DFT results

## monoclinic Ni(SCN)2 (C2/m, no. 12), temp. 300 K
r2SCAN+rVV10 results
median lifetime (heat carriers along the worst direction): 19 ps

## CsV(SO4)2 (P-3), at 600 K
r2SCAN+U results
median lifetime (heat carriers along the worst direction): 2.0 ps